First-principles data

r²SCAN predicts that Ga12RhLa2 (space group P4/nbm, no. 125) has a mean Bader basin volume (La) of 22.8 Å³, a mean Bader basin volume (Rh) of 20.0 Å³ and a mean Bader basin volume (Ga) of 18.8 Å³.

r²SCAN+rVV10 gives (H3O)Br·3H2O (space group P21, no. 4) a mean Bader basin volume (O) of 18.2 Å³, a mean Bader basin volume (H) of 1.8 Å³ and a mean Bader basin volume (Br) of 39.2 Å³.